| Crystal | Case | Theory | Remark | Lower limit of log10 of the uptake-rate ratio Mo(110)/HfO2 at 550 °C | Orders of magnitude by which uptake on Mo(110) is faster than on HfO2 at 550 °C, upper limit |
|---|---|---|---|---|---|
| bare Mo(110) vs. a-HfO2 (6.7 OH/nm²) | initial uptake of MoOCl4 with no inhibitor, precursor partial pressure 10 Pa | transition-state theory on optB88-vdW//r2SCAN+rVV10 (no better than guessing on published processes) | r2SCAN+rVV10 missed its lab check on sticking probabilities; first steps on ideal surfaces, not a film's selectivity; one patch of a glass that a learned potential made; the limits are for a further step that takes 1 s or no time; this approach missed its lab check on selectivity; uptake on HfO2 may be too low; uptake on Mo(110) may be too high | 2.2 | 4.4 |